- sodium gallium chloride (Na4GaCl5) in C2/m: r2SCAN density 2.422 g/cm^3, mean nearest-neighbor separation 2.811 angstrom, lattice parameter a 13.43 angstrom, unit-cell parameter b 4.009 angstrom, c 9.946 angstrom, β angle of the conventional unit cell 119.8 deg
- CsKPH in P3m1: MACE-MPA-0 (machine-learned potential) bulk elastic modulus 11 GPa